First-principles data

| Crystal | Case | Theory | Remark | +2/+1 CTL referenced to the VBM of amorphous InGa3Zn2O8 [eV] | +1/0 CTL referenced to the VBM of amorphous InGa3Zn2O8 [eV] |
|---|---|---|---|---|---|
| O vacancy with added NH near the a-Al2O3/a-InGa3Zn2O8 interface | distance from interface 1 into the amorphous Al2O3: 0.7 Å | HISS | one site in one model; a metastable level in HSE06; the glass itself may hold the carrier; includes a wider rearrangement of the stack; the same calculation in HSE06 missed its lab check | 2.94 | 0.89 |